Computed values

According to r²SCAN, Ga3 Ti2 (P4/m) has a square root of the c-axis mean-square displacement (MSD) of Ti at 298 K of 0.068 Å, a root-mean-square displacement of titanium perpendicular to the c axis at 298 K of 0.068 Å, a square root of the c-axis mean-square displacement (MSD) of Ga at 298 K of 0.076 Å and a root-mean-square displacement of gallium perpendicular to the c axis at 298 K of 0.077 Å. At the r²SCAN level, Ca1 Ge1 O6 Se1 (P-31c) shows a highest phonon frequency ω_max of 769 cm^-1, a frequency of the highest longitudinal optical (LO) mode at the Γ point of 769 cm^-1, a phonon band center of 427 cm^-1, a Debye characteristic temperature from the first moment of the phonon spectrum of 819 K, a widest gap in the phonon density of states of 36 cm^-1 and a zero-point energy correction of 79.4 meV/atom. According to r²SCAN, CaZn2Si2O7·H2O (Aea2) (remark: without LO-TO splitting) has a maximum zone-center phonon frequency (no LO-TO splitting) of 3493 cm^-1. At the r²SCAN level, B1 Cu1 S2 (I-42d) shows a static ε_r of 9. According to r²SCAN, Cu1 S3 Ta1 (Pnma) has a ΔH_f of -0.9 eV atom⁻¹. At the HSE06 with spin–orbit coupling level, BaRh2Ge2 (I4/mmm) shows a Seebeck coefficient at zero doping and 300 K with 1/τ(E) ∝ DOS(E) of -1 μV K⁻¹, a Seebeck coefficient at zero doping and 600 K with 1/τ(E) ∝ DOS(E) of 1 μV K⁻¹ and a Seebeck coefficient at zero doping and 900 K with 1/τ(E) ∝ DOS(E) of 4 μV K⁻¹. According to r2SCAN+rVV10, Er5 Sb3 (P63/mcm) has a highest phonon frequency ω_max of 178 cm^-1, a phonon band center of 107 cm^-1, a Debye characteristic temperature from the first moment of the phonon spectrum of 206 K, a widest gap in the phonon density of states of 0 cm^-1, a zero-point energy correction of 20.0 meV/atom and a specific heat at constant volume at 298 K of 0.162 J g⁻¹ K⁻¹. According to r2SCAN+U, F6 Ni1 Pt1 (R-3) (at 600 K) has a third-order force as a percentage of the second-order force for classical thermal displacements of 23, a 4ph percentage of the scattering rate of heat-carrying modes of 14 and a Wigner coherence term as a percentage of total κ_L of 8. At the r²SCAN level, KOH·H2O (P21/c) shows a static ε_r of 6. According to r²SCAN, ordered BeGe0.5Si0.5As2 (I-4) (at 300 K) has a 50% quantile of the κ_L-weighted phonon frequency distribution of 62 cm^-1 and a 90% quantile of the κ_L-weighted phonon frequency distribution of 136 cm^-1. According to r²SCAN, monoclinic Dy2O3 (C2/m) has a band center of the strongest IR absorption of 288 cm^-1, an integrated intensity of the strongest infrared absorption band of 867 km/mol, a total intensity of the IR-active modes of 3999 km/mol and a highest polar longitudinal optical phonon frequency of 632 cm^-1. At the r2SCAN with spin–orbit coupling level, electrons in S2 Se1 Sr3 (P-3m1) shows a (PF/τ)_max (300 K) of 10 ×10¹⁰ W/(m K² s), a (PF/τ)_max (600 K) of 29 ×10¹⁰ W/(m K² s) and a (PF/τ)_max (900 K) of 52 ×10¹⁰ W/(m K² s).